Calculated properties

| Crystal | Space group | System | Functional | Remark | Result |
|---|---|---|---|---|---|
| electron-induced heterolytic cleavage of gas-phase ScI into the Sc cation and the I anion | - | - | B2GP-PLYP-D3(BJ)//ωB97X-D3(BJ) | not checked against measurements; a ground state's spin is unsure | thermochemical threshold energy at 0 K 6.61 eV |
| the reaction Al(CH3)2Cl* + ScCl3* → Al(CH3)2Cl2* + ScCl2* on Al/Sc-terminated Al3Sc(111) | - | - | RPBE//rev-vdW-DF2 | only an estimate, as no saddle converged | activation barrier from the separately adsorbed reactants 1.01 eV |
| α-quartz silicon dioxide | - | cadmium dopant on a silicon site, ground-state structure at each charge state q | hybrid DFT (HSE06) | a doubtful state; depends on the cell's size; not checked against measurements | lowest principal value of the elastic dipole (positive if it expands the crystal) (charge 0) -21.3 eV; middle principal value of the elastic dipole (positive if it expands the crystal) (charge 0) 1.6 eV; highest principal value of the elastic dipole (positive if it expands the crystal) (charge 0) 15.2 eV |
| underdense amorphous InGaZnO$_4$ of density 5.53 g/cm³ | - | O atom (bonded to 3 In and 1 Zn at 1.96 to 2.28 Å), undefected host, quenched structure no. 2 | LAK on r2SCAN geometries | such values missed their lab check; a learned potential made the glass | quadrupole coupling C_Q of ¹⁷O 2.50 MHz |
| Hf$_{0.5}$Zr$_{0.5}$O$_2$ in the tetragonal P42/nmc structure with Ca replacing 3.12% of the cations, charge-balanced by vacancies on 1.56% of the O sites | - | epitaxially strained to the (001) plane of the polar phase at -1% biaxial strain, in its own lowest-energy orientation, single Zr$_{16}$Hf$_{15}$CaO$_{63}$ SQS | DFT (PBEsol) | not checked against measurements | shortest edge of the pseudocubic cell 4.988 Å; middle edge of the pseudocubic cell 5.085 Å; longest edge of the pseudocubic cell 5.192 Å |
| t-ZrO$_2$ (110) slab in vacuum (P42/nmc, 6 cation layers) | - | indexed with a = 3.6 Å, b = 3.6 Å, c = 5.2 Å, 1 × (O → 2 Cl) per 26 Å² surface cell on each side | HSE06 on r2SCAN+rVV10 geometries | not checked against measurements; it may have no barrier to the lower form; only metastable; the k-mesh can miss a band edge | ionisation energy (face with the higher vacuum level) 8.35 eV; ionisation energy (face with the lower vacuum level) 8.33 eV; electron affinity (face with the higher vacuum level) 4.07 eV; electron affinity (face with the lower vacuum level) 4.05 eV; calculated band gap (counting any surface states) 4.3 eV |
| amorphous HfO$_2$ with 6.7 OH/nm² | - | reaction O-H* + HfI4 → O-HfI3* + HI at a full inhibitor layer of trimethoxy(propyl)silane (bound by Si(nPr)(OMe)3 + H* → SiC5H13O2* + CH4O; 2.5 per nm²), less one molecule per cell,, A = 1.19 nm² per cell | rev-vdW-DF2//r2SCAN+rVV10 | not checked against measurements; from a constrained structure, not a true saddle; one patch of a glass that a learned potential made; the constraint may raise the top; the true top may be higher | transition-state energy (relative to the separated reactants) -0.12 eV; activation barrier (from the adsorbed state) 1.04 eV; shift of the transition-state energy by the inhibitor (inhibited less uninhibited surface, each at its best site) 1.60 eV |
| diamond cubic Si | Fd-3m | N on Si's site next to Sn on Si's site, charge 0, spin 1/2, about C3v symmetry, nucleus: Si with 4 Si at 2.35 to 2.36 Å, 7.78 Å from the atom with the most spin, mean of 3 alike | hybrid DFT (HSE06) | - | net spin on the atom (in its Voronoi cell) 0.007 electrons; net s spin on the atom (in its PAW sphere) 0.001 electrons; net p spin on the atom (in its PAW sphere) 0.001 electrons |
| Bi_3 on one layer of hexagonal BN (h-BN) | - | lowest-energy structure lying parallel to the surface | r2SCAN+rVV10 | - | shortest Bi-Bi distance within the cluster 2.86 Å; shortest distance to a surface N atom 3.55 Å; net Bader charge on the cluster 0.06 e; net Hirshfeld spin moment on the cluster 1.0 μB; adhesion energy against the free cluster frozen in this shape (positive if bound) 0.51 eV |
| Σ51 (551)[1-10] symmetric tilt grain boundary in rock-salt ZrN | - | - | LAK + Landauer transport | the same calculation in r2SCAN missed its lab check on pure metals' clean boundaries | specific resistance 0.643 fΩ m²; mean electron reflection probability 42.2 %; Landauer conductance per area 0.6565 ×10¹⁵ S/m² |
| Fe-substituted m-phase Hf$_{0.5}$Zr$_{0.5}$O$_2$ (P21/c) with a Fe cation fraction of 12.5% and a compensating O-vacancy fraction of 3.12% | - | fully relaxed, single Hf$_{14}$Zr$_{14}$Fe$_4$O$_{62}$ SQS | DFT (PBEsol) | not checked against measurements | mean optical permittivity 5.41 |
| amorphous Ga2O3 | - | H atom (of a hydroxyl; nearest O at 1.044 and 1.43 Å; its O has Ga at 1.84 Å (which has 4 O), Ga at 1.94 Å (3 O)) at interstitial H (charge -1; as a hydroxyl; nearest metals Ga at 2.5 Å, Ga at 2.6 Å, Ga at 2.6 Å, Ga at 2.7 Å and Ga at 3.0 Å) | DFT (r2SCAN) | such values missed their lab check, which had only other elements; a learned potential made the glass; metals trap two of the electrons, and in HSE06 such forms are almost never as stable as charge +1 | quadrupole coupling C_Q of ²H 0.117 MHz; field-gradient asymmetry η 0.11 |
| β-silicon nitride | #176 | carbon dopant on a silicon site paired with a carbon dopant on a silicon site, charge -2, atom: N with 2 C at 1.45 Å and 1 Si at 1.79 Å, 1.5 Å from the defect | r2SCAN ΔSCF | such values missed their lab check | core-level N 1s binding-energy shift (relative to the same site in the perfect crystal) -0.12 eV; core-level N 1s binding-energy shift (relative to the mean over N's sites in the perfect crystal) -0.02 eV; initial-state part of the N 1s shift (relative to the same site in the perfect crystal) 0.08 eV; final-state (screening) part of the N 1s shift (relative to the same site in the perfect crystal) -0.20 eV |
| decomposition of adsorbed CHNH to adsorbed CNH and adsorbed H on the nitrogen-terminated (10$\bar{1}$1) face of ε-TaN | - | - | harmonic transition-state theory on r2SCAN+rVV10//rev-vdW-DF2 | the same calculation in rev-vdW-DF2 missed its lab check on barriers | log10 of the forward rate constant in s⁻¹ (200 °C) -3.3; log10 of the forward rate constant in s⁻¹ (300 °C) -0.3; log10 of the forward rate constant in s⁻¹ (400 °C) 1.8; log10 of the backward rate constant in s⁻¹ (300 °C, per site at unit coverages) 1.1 |
| an extra Rh atom in amorphous TaC | - | relaxed from the largest voids, mean over sites | DFT (r2SCAN) | this method missed its lab check; a learned potential made the glass; the glass settled further at some sites; other atoms move most in some hops; single hops understate the barrier to diffusion | barrier of the easiest single hop 1.82 eV; solution energy at the easiest hop's saddle (against bulk Rh) 0.84 eV |
| tantalum metal (Ta) | #229 | Rh substituting for Ta at the (112) coherent twin boundary, after a lateral shift from the ideal structure | DFT (r2SCAN) | - | Bader charge of Rh (on the site nearest the fault plane) -1.43 e; distance from Rh to its nearest atom (on the site nearest the fault plane) 2.788 Å; Bader charge of Rh (far from the fault) -1.48 e; distance from Rh to its nearest atom (far from the fault) 2.821 Å; relaxation volume (far from the fault) -5.4 Å³ |
| adsorption of O$_2$ on bare hexagonal La$_2$O$_3$(0001) | - | molecularly adsorbed at 0.83 per nm² | ωB97M-V//r2SCAN+rVV10 | not checked against measurements | adsorption energy (negative if bound) -0.15 eV |
| alpha-Al2O3 | R-3c | Si on O's site, charge +4, Si relaxed off the site, like an interstitial beside a vacancy, no free-carrier scattering, 1e20 defects/cm³, averaged over directions | PBEsol (partly with r2SCAN force constants) + T-matrix and Boltzmann transport | the same calculation in r2SCAN missed its lab check on dopants that give free carriers; the defect's scattering is probably a little low | lattice thermal conductivity at 300 K (with only the defect's force-constant change) 23.7 W/(m K) |
| the gas-phase dissociative electron attachment e⁻ + H2NCH2CH2NH2 → NH2CH2CH2NH + H⁻ | - | parent molecule: ethylenediamine | B2GP-PLYP-D3(BJ)//ωB97X-D3(BJ) | not checked against measurements | thermochemical threshold energy at 0 K 3.61 eV |
| SF6 adsorbed on 4H-SiC(0001), with one OH on each top Si atom | - | coverage 1.02 per nm², intact | r2SCAN+rVV10 | an idealized termination | shortest nonbonded distance from adsorbate F to surface H 2.34 Å; largest change in S-F bond length on adsorption -0.001 Å |
| layered hexagonal (held flat) GaN with Yb on 16.7% of the cation sites | - | stress-free, one quasi-random Ga40Yb8N48 cell | HSE06 on r2SCAN+rVV10 geometries | this method missed its lab check; 4f levels left out | calculated band gap (counting any defect levels) 2.4 eV |
| bare Ru(0001) | - | ordered monolayer of the carboxylic acid C13H10O2 (R-COOH → RCOO* + ½ H2, R = biphenyl-4-yl), 3.97 molecules per nm², 2 per cell | r2SCAN+rVV10 on rev-vdW-DF2 geometries | not checked against measurements | reaction energy per molecule (from the uncoated surface and the gas, negative if favourable) -2.19 eV; work function of the uncoated surface 5.17 eV |
| pseudomorphic Ni/Au(100) | - | - | r2SCAN+rVV10 | this method missed its lab check on wetting | energy per atom to add monolayer 1 from the unstrained bulk metal (negative if it wets) 0.94 eV; energy per atom to add monolayer 2 from the unstrained bulk metal 0.06 eV; energy per atom to add monolayer 3 from the unstrained bulk metal 0.10 eV; change in surface energy from the first monolayer, against the bulk metal 1.79 J/m²; binding energy per atom of the first monolayer against free atoms (positive if bound) 3.91 eV; energy per atom to bury the first monolayer under the substrate's top layer -0.74 eV |
| IrAl | #221 | random vacancies on the Ir sublattice, 2.8 defects per 100 lattice sites, i.e. 6% of the Ir sublattice, static lattice, directionally averaged | r2SCAN + Kubo-Greenwood on PBEsol geometries | not checked against measurements; over 15% unsure, as the sampled cells differ; the extrapolation to zero broadening is over 20% unsure; spin-orbit coupling, which is left out, would probably raise it | residual resistivity 25.1 μΩ cm; residual resistivity per defect concentration 8.9 μΩ cm per % of sites |
| the gas-phase dissociation BH2(NMe2) → BH(NMe2) + H | - | - | B2GP-PLYP-D3(BJ)//ωB97X-D3(BJ) | not checked against measurements | bond dissociation energy at 0 K 4.46 eV |
| the gas-phase dissociative ionization e⁻ + Te(SiMe3)F → Te(SiMe3) + F⁺ + 2 e⁻ | - | - | r2SCAN-D4//ωB97X-D3(BJ) | not checked against measurements | thermochemical threshold energy at 0 K 20.92 eV |
| amorphous Ga-Zn-O with Ga:Zn = 1:5 | - | Zn atom (neighbours O at 1.95, 1.95 and 1.98 Å; nearest metal Zn at 2.65 Å; 1.37 Å from the defect) with the most spin in its sphere at an O vacancy (charge +1; the missing O was bonded to 1 Ga and 3 Zn; nearest metals Zn at 1.4 Å, Zn at 2.1 Å, Zn at 2.2 Å, Ga at 2.3 Å and Zn at 3.4 Å) | LAK on r2SCAN geometries | a learned potential made the glass; this form is never the stable one in HSE06 | net s spin on the atom (in its PAW sphere) 0.072 electrons; net p spin on the atom (in its PAW sphere) 0.073 electrons; net d spin on the atom (in its PAW sphere) 0.000 electrons |
| reaction step from MoF$_6$* and BH$_2$* to MoF$_5$* and BH$_2$F* on the Mo(321) facet | - | - | harmonic transition-state theory on r2SCAN+rVV10//rev-vdW-DF2 | the same calculation in rev-vdW-DF2 missed its lab check on barriers; a lower path, on which other bonds change too, may exist; only an estimate, as no saddle converged; a reactant or product has no intact minimum | log10 of the backward rate constant in s⁻¹ (300 °C, per site at unit coverages) -7.9 |
| reaction Ni(iPr-amd)2* → Ni(CH3CH(CH3)NC(CH3)NC(CH3)CH3)(iPr-amd)* + H* on Al/Ni-terminated NiAl(110) precovered with 21.9 Ni per nm² | - | 1.64 nm² cell, iPr-amd: N,N'-diisopropylacetamidinate | rev-vdW-DF2 | the barrier may be far too high, as the path may not begin at the reactant's lowest pose; the surface itself rearranges | C-H distance in the transition state (breaking bond) 1.65 Å; magnitude of the transition state's imaginary frequency (rigid slab) 836 cm-1; net Bader charge on the adsorbate in the transition state -0.25 e; zero-point correction to the forward barrier -0.15 eV |
| formation of Mo(NH$_2$)(CO)* and CO* from Mo(NH$_2$)(CO)$_2$* on the Mo/N-terminated (001) facet of β-phase Mo$_2$N | - | - | RPBE//rev-vdW-DF2 | the surface itself rearranges | activation barrier from the adsorbed reactant 1.33 eV |
| the gas-phase dissociative electron attachment e⁻ + SnH(NH2)2 → Sn(NH2)2⁻ + H | - | - | r2SCAN-D4//ωB97X-D3(BJ) | not checked against measurements | thermochemical threshold energy at 0 K 0.98 eV |
| rhodium monoboride (RhB) | #194 | - | r2SCAN + SOC + Boltzmann transport | the same calculation in r2SCAN missed its lab check | phonon-limited resistivity at 295 K (along a) 8.61 μΩ cm; phonon-limited resistivity at 295 K (along c) 5.76 μΩ cm; phonon-limited resistivity at 295 K (averaged over directions) 7.39 μΩ cm |